r2SCAN+rVV10 run on clean alpha-phase Al₂O₃(0001) substrate after NH adsorption, molecular adsorption, coverage 0.73 nm⁻² (remark: not checked against measurements) finished: adsorption energy (negative if bound) = -1.64 eV
DFT-LDA run on Sc-doped antipolar orthorhombic Pbca HfO₂ with 6.25% Sc on the cation sites and 1.56% charge-compensating O vacancies on the O sites, unstressed, disorder represented by a single Hf₃₀Sc₂O₆₃ quasirandom cell (remark: not checked against measurements) finished: shortest edge of the pseudocubic cell = 4.949 Å, middle edge of the pseudocubic cell = 5.013 Å, longest edge of the pseudocubic cell = 5.170 Å
r2SCAN+rVV10 run on YF₃(s) (Pnma), etch reaction YF3(s) + H(Me2amd)(g) → YF2(Me2amd)(g) + HF(g) (Me2amd = N,N'-dimethylacetamidinate) finished: overall reaction energy per atom removed = 4.81 eV
scalar-relativistic r2SCAN run on Mg + Ba system (two neutral atoms in free space), unrestricted formalism, lowest electronic state obtained finished: expectation value of S² (1.8 Å apart) = 2.08, expectation value of S² (2 Å apart) = 2.11, expectation value of S² (2.2 Å apart) = 2.12, expectation value of S² (2.4 Å apart) = 2.13, expectation value of S² (2.6 Å apart) = 2.13, expectation value of S² (2.8 Å apart) = 2.13
optB88-vdW//r2SCAN+rVV10 run on amorphous Si₃N₄ with 4.3×10¹⁴ cm⁻² NH₂ and 4.3×10¹⁴ cm⁻² NH, reaction N-H* + Ru(tmm)(CO)3 → N-Ru(CO)3(tmm·H)* (Ru(tmm)(CO)3 = tricarbonyl(trimethylenemethane)ruthenium) at a full inhibitor layer of butanoic acid (bound by nPrCOOH + NH2* → C4H7O2* + NH3; 4.3 per nm²), less one molecule per cell,, slab cell with a surface area of 1.16 nm² (remark: not checked against measurements; its edge-sharing tetrahedra may be unusually reactive; one patch of a glass that a learned potential made; the slab has a lower form) finished: reaction energy (from the separated reactants to the adsorbed products) = 1.21 eV
B3LYP-D4/C-PCM run on transition state 2 for aqueous-phase rupture of the Si–O bond by H₂O in a Si(OH)₃-OSiH₃ cluster representing SiO₂, 4 further explicit waters, in pure water, associative path; at this point: H transfer finished: Si-O distance (bond to the leaving group) = 1.866 Å, magnitude of the imaginary frequency = 546 cm-1
optB88-vdW//rev-vdW-DF2 run on the reaction CNH* → CN* + H* on Mo(110) (remark: not checked against measurements) finished: reaction energy (each species adsorbed separately) = -0.74 eV
r2SCAN+rVV10 run on p(2×2)-O/Ir(111) (0.25 ML, fcc hollow), Al atom (in C4H10AlO; bonded to O and C, and to O and Ir of the surface) of reacted AlMe2(OiPr) (split into C4H10AlO (on Ir and O) and CH3 (on O)), coverage 0.98 × 10¹⁴ cm⁻² (remark: other products may be lower) finished: bond length Al-O = 1.79 Å, bond length Al-C = 1.95 Å, bond length Al-O (to the surface) = 1.81 Å, bond length Al-Ir (to the surface) = 2.49 Å, height above the adsorbate-free surface's top heavy atom = 1.0 Å
one-shot HSE06 on r2SCAN+rVV10 orbitals and geometries run on unsupported 5-cation-layer (111) slab cleaved from ferroelectric o-Hf₀.₅Zr₀.₅O₂ (Pca21), polarization along the c axis, alternating Hf/Zr layers, coverage of 2 H₂O per 45 Å² on each surface (remark: not checked against measurements; sensitive to the arrangement of H; the k-mesh can miss a band edge) finished: electron affinity (from the bulk band edge, polarization's positive face) = 1.46 eV, electron affinity (from the bulk band edge, polarization's negative face) = 2.89 eV
ωB97M-V//ωB97X-D3(BJ) run on InBr₃⁻ formation from gaseous InBr₃(CO) by electron-induced dipolar dissociation with loss of CO⁺ (remark: not checked against measurements) finished: thermochemical threshold energy at 0 K = 12.08 eV
HSE06-D3(BJ)//r2SCAN+rVV10 with a ωB97M-V cluster correction run on α-cristobalite SiO2(101) with 4.9 Si-H per nm², reaction Si-H* + MoCl5 → Si-Cl* + MoHCl4, 1.63 nm² cell (remark: r2SCAN+rVV10 missed its lab check on barriers) finished: transition-state energy (relative to the separated reactants) = 0.18 eV
r2SCAN+rVV10//rev-vdW-DF2 run on the reaction MoNF4* + H* → MoNF3* + HF* on Mo/N-terminated β-Mo2N(001) (remark: the same calculation in rev-vdW-DF2 missed its lab check) finished: activation barrier from the separately adsorbed reactants = 1.72 eV
rev-vdW-DF2//r2SCAN+rVV10 run on bare W(110) slab, tetrakis(tert-butoxo)hafnium adsorbed on a full inhibitor layer of butanal (bound by butanal → C4H7O* + ½ H2; 4.0 per nm²), less one molecule per cell,, slab cell with a surface area of 1.48 nm² (remark: not checked against measurements) finished: molecular adsorption energy (negative if bound) = -0.95 eV
HSE06 hybrid DFT run on amorphous HfO2 on amorphous SiO2, Si atom (bonded to 3 O at 1.60 to 1.65 Å and 1 Si at 2.58 Å; 1.4 Å from the defect's centre; 3.3 Å into the amorphous SiO2 from the interface) at an O vacancy (charge 0; 3.1 Å into the amorphous SiO2 from the interface) in a stack (remark: one small model of the interface) finished: intrinsic-atomic-orbital (IAO) charge of Si (ground state) = 1.47 e
LAK on r2SCAN geometries run on Si₃Ge:Ga (P-4m2, [Ga] = 2.5×10²⁰ cm⁻³, 2.08% of Ge sites), ordered alloy, neutral dopants in a periodic supercell, undoped r2SCAN lattice parameters, without SOC (remark: not checked against measurements) finished: energy of the conduction valley at 0.33 of the way from Γ to Z relative to the band edge (undoped host) = 0.156 eV, change on doping in the energy of the conduction valley at 0.33 of the way from Γ to Z relative to the band edge = -0.006 eV
ωB97X-D3(BJ) run on gaseous NEt3⁺, doublet, cation of: triethylamine finished: zero-point energy = 5.646 eV